Computed values

Task: estimate the r²SCAN shifted to the HSE06 gap result for K2CrO4 in Pnma.
Answer: photon energy at which the direct absorption coefficient reaches 1 μm⁻¹ 4.57 eV, calculated optical absorption onset relative to Eg 0.05 eV, photon energy at which the direct absorption coefficient reaches 10 μm⁻¹ 4.63 eV, direct-transition absorption coefficient α(589 nm) 0.00 per μm and maximum theoretical PV efficiency for a 0.5-micrometer-thick absorber (direct absorption only) 0.0 %